Simulation summary

[rev-vdW-DF2] Mo(110) with adsorbed CNH2: minimum adsorbate–surface C–Mo distance = 2.04 Å, minimum adsorbate–surface N–Mo distance = 2.30 Å, intra-adsorbate C–N bond length = 1.41 Å, intra-adsorbate N–H bond length = 1.02 Å